First-principles data

## Ba3 Ca1 Sr3 [P63/m, no. 176], (0001) facet, thickness t = 13.7 Å
vdW-DF-cx results
remark: doubtful: it includes the strain energy of another functional's geometry
surface formation energy: 0.53 J m⁻²

## Al1 C1 Co2 Y1 [Cmcm, no. 63], (100) facet, thickness t = 7.6 Å
r²SCAN results
surface formation energy: 2.25 J m⁻²

## Mo2 Nb1 V1 [Fm-3m, no. 225], (110) facet, thickness t = 8.8 Å
r²SCAN results
surface formation energy: 2.75 J m⁻²

## NaNiO2 [Pmmn], (100) surface, 11.2 Å film
CHGNet 0.3.0 (machine-learned potential) results
surface formation energy: 1.16 J m⁻²

## Co1 Sn1 [P63/mmc, no. 194], (10-10) facet, thickness t = 10.0 Å
MACE-MPA-0 (machine-learned potential) results
surface formation energy: 1.14 J m⁻²

## Mg2 Pt1 Sn1 [P63/mmc, no. 194], (0001) facet, thickness t = 12.6 Å
rMS-RPBEl results
remark: doubtful: it includes the strain energy of another functional's geometry
surface formation energy: 0.93 J m⁻²

## As1 Pd2 Se1 [P21/c, no. 14], (001) facet, thickness t = 11.4 Å
TM results
remark: doubtful: it includes the strain energy of another functional's geometry
surface formation energy: 1.02 J m⁻²

## FeSi [Pm-3m], (110) surface, 5.8 Å film
r²SCAN results
surface formation energy: 2.04 J m⁻²

## Ga3 Mn1 Y2 [P63/mmc, no. 194], (10-10) facet, thickness t = 9.5 Å
HSEsol results
remark: doubtful: it includes the strain energy of another functional's geometry
surface formation energy: 1.26 J m⁻²

## Ga1 In1 P1 Sb1 [Pmm2, no. 25], (100) facet, thickness t = 14.7 Å
rev-vdW-DF2 results
remark: doubtful: it includes the strain energy of another functional's geometry
surface formation energy: 0.43 J m⁻²

## LiInSi2O6 pyroxene, (001) facet, thickness t = 10.1 Å
GGA-PBEsol results
surface formation energy: 1.31 J m⁻²

## Ba3 La1 O4 [I4/mmm, no. 139], (100) facet, thickness t = 5.4 Å
r²SCAN results
surface formation energy: 0.26 J m⁻²

## Mg1 Sb2 Sr2 [Cmc21, no. 36], (100) facet, thickness t = 4.7 Å
HISS results
remark: doubtful: it includes the strain energy of another functional's geometry
surface formation energy: 0.70 J m⁻²

## Pt4Ni5 [I4/mmm], (100) surface, 11.7 Å film
r²SCAN results
surface formation energy: 2.22 J m⁻²

## Ge1 La1 Pt2 [Pnma, no. 62], (100) facet, thickness t = 11.4 Å
GGA-PBEsol results
surface formation energy: 1.49 J m⁻²

## Al1 In2 [Fddd, no. 70], (010) facet, thickness t = 7.2 Å
PET-MAD-S 1.6 (machine-learned potential) results
surface formation energy: 0.50 J m⁻²